Simulation summary

formula & space group & system & theory & work function Φ [eV] & observed \\
\hline
intermetallic Ho₂NiAl₈ & P4/mmm & (103) facet, NSP calculation & r²SCAN & 3.97 & - \\
NaCl-type cerium nitride & - & (100) facet & r²SCAN & 1.48 & - \\
niobium tungsten oxide (NbWO₅) & P1̄ & (11̄0) facet & r2SCAN+U & 5.80 & - \\
titanium zinc germanide (Ti₂Zn₅Ge) & Pbam & (041) facet & r²SCAN & 4.36 & - \\
BaSn2 & P-3m1 & (10-11) surface & r2SCAN+rVV10 & 3.46 & - \\
NbWSi & Pnma & (112) surface & r²SCAN & 4.48 & - \\
intermetallic HfCu₂ & P6/mmm & (101̄2) facet & r²SCAN & 3.94 & - \\
BaCu3Si2 & Cmcm & (221) surface & r²SCAN & 3.17 & - \\
calcium platinum silicide (Ca₂PtSi) & P2₁/m & (101̄) facet & r²SCAN & 1.89 & - \\
lutetium chromium boride (LuCrB₄) & Cmmm & (221) facet, NSP calculation & r2SCAN+rVV10 & 4.33 & - \\
calcium copper silicide (CaCu₉Si₂) & I4₁/amd & (110) facet & r²SCAN & 3.87 & - \\
intermetallic Ti₂Ta₄Nb₅ & P1̄ & (13̄3) facet & r²SCAN & 3.60 & - \\
hafnium zirconium nitride (Hf₂ZrN) & C2/c & (111̄) facet & r²SCAN & 3.80 & - \\
MgPt6Al8 & R-3 & (11-23) surface & r²SCAN & 4.29 & - \\
niobium nitride (Nb₄N₅) & I4/m & (001) facet & r²SCAN & 3.18 & - \\
Sc2OsIr & Fm-3m & (111) surface & r²SCAN & 3.89 & - \\
Fe8Co2Si & C2/m & (10-1) surface & r²SCAN & 4.48 & - \\
strontium lanthanum nickel boride (SrLaNi₈B₂) & P6/mmm & (112̄0) facet, NSP calculation & GGA-PBEsol & 3.71 & - \\
L10 iron platinum & P4/mmm & (102) facet & r²SCAN & 4.22 & - \\
CaF2-type nickel disilicide & - & (331) facet, NSP calculation & r²SCAN & 4.80 & NiSi2 (Fm-3m): work function = 5.03 eV \\
intermetallic Hf₂Ni₇ & C2/m & (131̄) facet, NSP calculation & r²SCAN & 4.21 & - \\
intermetallic Fe₅Ni₆Ga & Immm & (011) facet & r²SCAN & 4.42 & - \\
intermetallic Nb₂Mo & I4/mmm & (105) facet & r²SCAN & 4.15 & - \\
hafnium oxide (Hf₅O₂) & C2/c & (100) facet & r2SCAN+rVV10 & 3.54 & - \\
intermetallic Pt₂InSn₂ & P6₃/mmc & (0001) facet & r²SCAN & 4.03 & - \\
tungsten digermanide & Pnma & (113) facet & RPBE & 4.31 & - \\
dysprosium tantalum nitride (DyTaN₂) & Pnma & (110) facet & r²SCAN & 3.17 & - \\
Ta2Au & P42/mnm & (301) surface & r²SCAN & 4.00 & - \\
intermetallic RbAu₃Ga₂ & Pnma & (111) facet & r²SCAN & 3.39 & - \\
intermetallic HfNb₆Mo₂ & C2/m & (223) facet & r²SCAN & 3.78 & - \\
fcc calcium & Fm3̄m & (311) facet & r²SCAN & 2.80 & Ca (Fm-3m): work function = 2.87 eV (photoelectric) \\
intermetallic Cu₄Al & P2₁3 & (100) facet & r²SCAN & 4.46 & - \\